Simulation summary

## VN₂F₄ in P1̄
r2SCAN+D3(BJ) results
polycrystalline shear modulus in the Voigt-Reuss-Hill approximation: 7.27 GPa
aggregate Young's modulus Y (VRH): 18.73 GPa
highest spin magnetic moment among all atomic sites: 0.830 Bohr magnetons
VRH Poisson's ratio: 0.288

## Ti₂Mn₃Fe in R3̄m
SevenNet-0 (machine-learned potential) results
polycrystalline shear modulus in the Voigt-Reuss-Hill approximation: 39.94 GPa
aggregate Young's modulus Y (VRH): 111.0 GPa
elastic stiffness c11: 226.0 GPa
elastic stiffness c12: 127.9 GPa
elastic stiffness c13: 147.4 GPa
elastic stiffness c33: 212.5 GPa

## ordered In₀.₇₅Ga₀.₂₅As₀.₅Sb₀.₅ in Pmm2
GGA-PBEsol results
polycrystalline shear modulus in the Voigt-Reuss-Hill approximation: 24.86 GPa
aggregate Young's modulus Y (VRH): 64.04 GPa
VRH Poisson's ratio: 0.288
empirically predicted hardness H_V: 3.754 GPa
polycrystalline longitudinal elastic wave velocity v_l: 3.853 km/s
v_t (polycrystal): 2.103 km/s

## MnAl₅ in P6̄2m
GGA-PBEsol results
polycrystalline shear modulus in the Voigt-Reuss-Hill approximation: 64.33 GPa
aggregate Young's modulus Y (VRH): 163.9 GPa
elastic stiffness c11: 211.3 GPa
elastic stiffness c12: 96.60 GPa
elastic stiffness c13: 64.33 GPa
elastic stiffness c33: 215.2 GPa

## Sc2YAl2N5 in R3m
GGA-PBEsol results
polycrystalline shear modulus in the Voigt-Reuss-Hill approximation: 140.1 GPa
aggregate Young's modulus Y (VRH): 344.5 GPa
elastic stiffness c11: 399.9 GPa
elastic stiffness c12: 130.5 GPa
elastic stiffness c13: 94.42 GPa
elastic stiffness c33: 471.4 GPa

## In₆N₂P₃As in P3m1
GGA-PBEsol results
polycrystalline shear modulus in the Voigt-Reuss-Hill approximation: 29.00 GPa
aggregate Young's modulus Y (VRH): 76.98 GPa
elastic stiffness c11: 110.0 GPa
elastic stiffness c12: 56.03 GPa
elastic stiffness c13: 48.62 GPa
elastic stiffness c33: 145.3 GPa

## ordered VI₀.₇₅Br₁.₂₅ in Cm
MACE-MPA-0+D3(BJ) (machine-learned potential) results
remark: not the ground state
polycrystalline shear modulus in the Voigt-Reuss-Hill approximation: 10.06 GPa
aggregate Young's modulus Y (VRH): 24.27 GPa
maximum phonon frequency at Γ (simulation cell): 232.9 1/cm
alloy formation enthalpy from the P3̄m1 parent compounds VI₂ and VBr₂: 13.41 meV atom⁻¹
VRH Poisson's ratio: 0.207

## Cu₂ZnGeSe₄ in I4̄
DFT-LDA results
polycrystalline shear modulus in the Voigt-Reuss-Hill approximation: 32.07 GPa
aggregate Young's modulus Y (VRH): 84.25 GPa
elastic stiffness c11: 102.5 GPa
elastic stiffness c12: 61.89 GPa
elastic stiffness c13: 61.94 GPa
elastic stiffness c33: 100.9 GPa

## InSiP in R3m
PET-OMAD-S (machine-learned potential) results
polycrystalline shear modulus in the Voigt-Reuss-Hill approximation: 34.75 GPa
aggregate Young's modulus Y (VRH): 89.43 GPa
elastic stiffness c11: 116.1 GPa
elastic stiffness c12: 49.29 GPa
elastic stiffness c13: 38.96 GPa
elastic stiffness c33: 144.0 GPa

## ZrGe₂O₆ in P3̄1m
GGA-PBEsol results
polycrystalline shear modulus in the Voigt-Reuss-Hill approximation: 117.9 GPa
aggregate Young's modulus Y (VRH): 301.1 GPa
elastic stiffness c11: 398.4 GPa
elastic stiffness c12: 163.8 GPa
elastic stiffness c13: 152.0 GPa

## LiTaTe₂ in P6₃/mmc
PET-OMat-S (machine-learned potential) results
polycrystalline shear modulus in the Voigt-Reuss-Hill approximation: 36.20 GPa
aggregate Young's modulus Y (VRH): 87.37 GPa
elastic stiffness c11: 102.4 GPa
elastic stiffness c12: 27.57 GPa
elastic stiffness c13: 29.28 GPa
elastic stiffness c33: 74.18 GPa

## ordered In₀.₅Ga₀.₅Bi in P3m1
PET-MAD-S 1.6 (machine-learned potential) results
polycrystalline shear modulus in the Voigt-Reuss-Hill approximation: 21.28 GPa
aggregate Young's modulus Y (VRH): 53.75 GPa
elastic stiffness c11: 70.46 GPa
elastic stiffness c12: 23.19 GPa
elastic stiffness c13: 19.62 GPa
elastic stiffness c33: 74.60 GPa